First-principles data

DFT-r2SCAN gives VPd6Cd (No. 123) an elongation of the equilibrium shape of 1, a flatness of the equilibrium shape of 1.17, a mean surface energy of the equilibrium shape of 1.55 J/m², a formation energy of a 5 nm particle of -0.126 eV per atom, a sphericity of the equilibrium shape of 0.93 and a share of the equilibrium shape on {001} of 17 %.

DFT-r2SCAN predicts that the (001) surface of Au2CdSn (Pm) has a surface energy of 0.61 J/m2.